Simulation summary

Ru7Sb6Yb4 (space group Im-3m, no. 229) by DFT (r2SCAN) → local magnetic moment on Yb 0.42 μ_B
Ti2CrCo (space group P4/mmm) by DFT (r2SCAN) → local magnetic moment on Ti -0.14 μ_B, local magnetic moment on Cr 1.93 μ_B, local magnetic moment on Co -1.12 μ_B
CrRh3Pt12 (space group P4/mmm) by DFT (r2SCAN) → local magnetic moment on Cr -3.13 μ_B
Zr3PtAl3Si2 (space group P-62m) by DFT (r2SCAN) → local magnetic moment on Zr 0.18 μ_B, local magnetic moment on Pt 0.04 μ_B
Cr3Li2NiO8 (space group R-3m, no. 166) by r2SCAN+U → local magnetic moment on Ni 1.49 μ_B, local magnetic moment on Cr 1.88 μ_B
CoCrRu2 (space group P4/mmm, no. 123) by DFT (r2SCAN) → local magnetic moment on Cr -2.56 μ_B, local magnetic moment on Co 1.57 μ_B, local magnetic moment on Ru 0.79 μ_B
Co2Ni (space group C2/m, no. 12) by DFT (r2SCAN) → local magnetic moment on Ni 0.72 μ_B
Fe6Zn2C (space group P4/mmm) by DFT (r2SCAN) → local magnetic moment on Zn -0.10 μ_B, local magnetic moment on C -0.18 μ_B
(NH4)2CrF5·6H2O (space group P-3c1) by r2SCAN+U+rVV10 → local magnetic moment on Cr 2.47 μ_B
NiPd5Pt6 (space group Immm) by DFT (r2SCAN) → local magnetic moment on Ni 1.22 μ_B
F8In2NpSr (space group Pmmm, no. 47) by DFT (r2SCAN) → local magnetic moment on Np 2.62 μ_B
HgMn4PaS8 (space group R3m, no. 160) by DFT (r2SCAN) → local magnetic moment on Pa 0.09 μ_B
Ba4GaSn3 (space group Pmm2, no. 25) by DFT (r2SCAN) → local magnetic moment on Ga 0.10 μ_B
Na2FeU2(C2O4)6·4H2O (space group P-1, no. 2) by r2SCAN+U → local magnetic moment on Fe 3.54 μ_B, local magnetic moment on U 1.74 μ_B
Mg30MnO32Ti (space group P4/mmm, no. 123) by r2SCAN+U → local magnetic moment on Mn 4.20 μ_B, local magnetic moment on Ti -1.34 μ_B
TiCrC (space group P-62m) by DFT (r2SCAN) → local magnetic moment on Ti -0.22 μ_B, local magnetic moment on Cr 1.37 μ_B
FeMgPdRh (space group F-43m, no. 216) by DFT (r2SCAN) → local magnetic moment on Fe 3.47 μ_B, local magnetic moment on Rh 0.63 μ_B, local magnetic moment on Pd 0.24 μ_B
Cs2CuF4 (space group Cmce, no. 64) by DFT (r2SCAN) → local magnetic moment on Cu 0.75 μ_B
Ni3Si2Zr (space group P6/mmm, no. 191) by DFT (r2SCAN) → local magnetic moment on Zr 0.34 μ_B, local magnetic moment on Ni 0.39 μ_B
AmEuNbO6Sr (space group P-1, no. 2) by DFT (r2SCAN) → local magnetic moment on Eu 6.55 μ_B
CoCu2Pt8 (space group C2/m, no. 12) by DFT (r2SCAN) → local magnetic moment on Co 2.30 μ_B
AuCrCuMn (space group I-4m2, no. 119) by DFT (r2SCAN) → local magnetic moment on Cr -3.53 μ_B, local magnetic moment on Mn 3.94 μ_B
CoMnSi2Y2 (space group P-4m2, no. 115) by DFT (r2SCAN) → local magnetic moment on Y 0.03 μ_B, local magnetic moment on Mn 3.29 μ_B, local magnetic moment on Co -1.09 μ_B, local magnetic moment on Si -0.05 μ_B
F5KNiRh (space group Imma, no. 74) by r2SCAN+U → local magnetic moment on Rh 0.28 μ_B
Ni5Pt5V2 (space group C2/m, no. 12) by DFT (r2SCAN) → local magnetic moment on V -0.77 μ_B
AgEuO8W2 (space group C2/m, no. 12) by DFT (r2SCAN) → local magnetic moment on Eu 5.96 μ_B
Fr5IrO6 (space group C2/m, no. 12) by DFT (r2SCAN) → local magnetic moment on Ir 0.76 μ_B
Ni3Ir (space group I4/mmm) by DFT (r2SCAN) → local magnetic moment on Ir 0.76 μ_B
MnPt3 (space group P63/mmc) by DFT (r2SCAN) → local magnetic moment on Mn 4.09 μ_B, local magnetic moment on Pt 0.25 μ_B; vs expt.: MnPt3 (Cu3Au type, Pm-3m): ordered moment = 0.17 μB (for Pt); MnPt3 (Pm-3m): ordered moment = 3.72 μB (for Mn, Mn site, incompletely ordered alloy, polarized neutron diffraction)
I4NaPa (space group C2/m, no. 12) by r2SCAN+rVV10 → local magnetic moment on Pa 1.59 μ_B
Bi2MgIrO6 (space group P21/c) by DFT (r2SCAN) → local magnetic moment on Ir 0.44 μ_B
Sr2MnPt3Si4 (space group P-4m2) by DFT (r2SCAN) → local magnetic moment on Mn 3.59 μ_B